Formula; Symmetry; Method; Result
BaSnF6; R-3m; r²SCAN with spin–orbit coupling; "valence-band spin splitting 0.00 meV; valence-band spin-splitting coefficient α 0.00 eV Å; conduction band spin-splitting energy 0.00 meV; coefficient α of the linear-in-k spin splitting in the conduction band 0.00 eV Å"
ScMg2Ag; Cmcm; r2SCAN meta-GGA; "R at λ = 450 nm 47 %; R at λ = 550 nm 64 %; R at λ = 633 nm 70 %; R at λ = 650 nm 70 %"
CrMn4Co10Si5; R-3m; r2SCAN meta-GGA; magnetic moment at the Cr site 1.99 Bohr magnetons
AlPSe; C2/m; r²SCAN+rVV10 shifted to the HSE06 gap; "computed E_onset − Eg 0.67 eV; threshold energy for direct absorption of 10 per micrometer 3.85 eV; direct absorption coefficient at 589 nm 1.2 per μm; maximum theoretical PV efficiency for a 0.5-micrometer-thick absorber (direct absorption only) 16.7 %"
Fr2NaEuI6; Fm-3m; r²SCAN+rVV10; I NQR frequency ν_NQR (highest line) 55.8 MHz
HfMoSb4; Cm; r2SCAN meta-GGA; "absolute value of the nuclear quadrupole coupling constant of molybdenum 4.27 MHz; Mo NQR frequency ν_NQR (highest line) 1.21 MHz"
SmNiGe3; Cmmm; r2SCAN meta-GGA; "number of electrons in occupied 5d states per Sm atom 2.3; occupied Sm 5d band center relative to the Fermi level -2.79 eV; number of electrons in occupied 3d states per Ni atom 8.9; occupied Ni 3d band center relative to the Fermi level -2.46 eV; number of electrons in occupied 4s states per Ge atom 1.4; occupied Ge 4s band center relative to the Fermi level -9.05 eV"
Y4AuTe3; Cmmm; r²SCAN+rVV10; "number of electrons in occupied 4d states per Y atom 2.2; occupied Y 4d band center relative to the Fermi level -2.73 eV; number of electrons in occupied 5d states per Au atom 9.5; occupied Au 5d band center relative to the Fermi level -5.15 eV; number of electrons in occupied 5s states per Te atom 1.6; occupied Te 5s band center relative to the Fermi level -12.44 eV"